First-principles data

Calculations on GeSn2N4 [I-42d, #122] with PBE yield a density of 6.267 g/cm³, a mean distance to the nearest neighbour of 1.931 Å, a lattice constant a of 7.387 Å, a lattice constant c of 7.110 Å and a mean distance from the Sn site to its 4 nearest neighbours of 2.078 Å.